Q: What does DD-PBE0 on HSE06 geometries give for a phosphorus–boron defect pair (P_Si–B_C) in 3C-SiC [F-43m, #216] (3C polytype, charge +1, spin 1/2, about Cs symmetry, nucleus: C with 4 Si at 1.88 to 1.91 Å, 3.07 Å from the atom with the most spin, mean of 2 alike) (remark: probably depends on the cell's size)?
A: The ¹³C Fermi contact term a is 14.1 MHz, the b(¹³C) (where A∥ = a + 2b) is 8.89 MHz and the Voronoi atomic spin population ρ is 0.082 electrons.

Task: estimate the r2SCAN on HSE06 geometries result for substitutional chromium in C [Fd-3m, #227] (charge -1, spin 1/2, about D2d symmetry, nucleus: C with 4 C at 1.50 to 1.56 Å, 2.56 Å from the atom with the most spin, mean of 4 alike) (remark: in a test radical the isotropic part was over 25% off the all-electron value).
Answer: ¹³C Fermi contact term a 36.0 MHz and b(¹³C) (where A∥ = a + 2b) 2.16 MHz